Within r2SCAN+rVV10, wurtzite AlN alloyed with In and Gd at 4.17% and 4.17% of the cation sites, respectively (fully relaxed, single Al44In2Gd2N48 SQS) is found to have an average Z*_Born(N) for directions perpendicular to c of -2.58 e and a mean BEC of N along c of -2.73 e.
wurtzite GaN alloyed with Mg and Ti at 12.5% and 12.5% of the cation sites, respectively (fully relaxed, single Ga36Mg6Ti6N48 SQS) was studied in r2SCAN+rVV10, where its average Z*_Born(N) for directions perpendicular to c equals -2.69 e and its mean BEC of N along c equals -2.86 e.
wurtzite AlN alloyed with Mg and Zr at 8.33% and 8.33% of the cation sites, respectively (film orientation (0001), 0% biaxial strain, Al40Mg4Zr4N48 simulation cell, one quasi-random structure) was studied in r2SCAN+rVV10, where its average Z*_Born(N) for directions perpendicular to c equals -2.61 e and its mean BEC of N along c equals -2.80 e.
wurtzite GaN alloyed with Zn and Ti at 16.7% and 16.7% of the cation sites, respectively (film orientation (0001), -2% biaxial strain, Ga32Zn8Ti8N48 simulation cell, one quasi-random structure) was studied in r2SCAN+rVV10, where its average Z*_Born(N) for directions perpendicular to c equals -2.73 e and its mean BEC of N along c equals -2.89 e.
La-doped wurtzite Al0.75Sc0.25N with La on 16.7% of cation sites (film orientation (0001), -3% biaxial strain, Al28Sc12La8N48 simulation cell, one quasi-random structure) was studied in r2SCAN+rVV10, where its average Z*_Born(N) for directions perpendicular to c equals -2.98 e and its mean BEC of N along c equals -3.09 e.
Within r2SCAN+rVV10, wurtzite AlN alloyed with Ca and Si at 8.33% and 8.33% of the cation sites, respectively (film orientation (0001), +2% biaxial strain, Al40Ca4Si4N48 simulation cell, one quasi-random structure) is found to have an average Z*_Born(N) for directions perpendicular to c of -2.57 e and a mean BEC of N along c of -2.72 e.
Within r2SCAN+rVV10, wurtzite Al0.75Sc0.25N with Y on 16.7% of the cation sites ((0001) film at -3% biaxial strain, one quasi-random Al28Sc12Y8N48 cell) is found to have an average Z*_Born(N) for directions perpendicular to c of -2.84 e and a mean BEC of N along c of -2.94 e.
Within r2SCAN+rVV10, wurtzite AlN with Zn on 16.7% of the cation sites and Hf on 16.7% of the cation sites ((0001) film at +1% biaxial strain, one quasi-random Al32Zn8Hf8N48 cell) is found to have an average Z*_Born(N) for directions perpendicular to c of -2.67 e and a mean BEC of N along c of -2.88 e.
Ga-doped wurtzite Al0.67Sc0.33N with Ga on 16.7% of cation sites (film orientation (0001), +2% biaxial strain, Al24Sc16Ga8N48 simulation cell, one quasi-random structure) was studied in r2SCAN+rVV10, where its average Z*_Born(N) for directions perpendicular to c equals -2.78 e and its mean BEC of N along c equals -3.00 e.
Within r2SCAN+rVV10, wurtzite AlN alloyed with Mg and Si at 16.7% and 16.7% of the cation sites, respectively (film orientation (0001), -2% biaxial strain, Al32Mg8Si8N48 simulation cell, one quasi-random structure) is found to have an average Z*_Born(N) for directions perpendicular to c of -2.51 e and a mean BEC of N along c of -2.64 e.
Al0.67Sc0.33N (wurtzite), Hf content 6.25% of cation sites, compensating cation vacancies 2.08% of cation sites (fully relaxed, single Al28Sc16Hf3N48 SQS) was studied in r2SCAN+rVV10, where its average Z*_Born(N) for directions perpendicular to c equals -2.79 e and its mean BEC of N along c equals -3.00 e.
Within r2SCAN+rVV10, wurtzite GaN alloyed with Li and Ta at 8.33% and 8.33% of the cation sites, respectively (fully relaxed, single Ga40Li4Ta4N48 SQS) is found to have an average Z*_Born(N) for directions perpendicular to c of -2.65 e and a mean BEC of N along c of -2.85 e.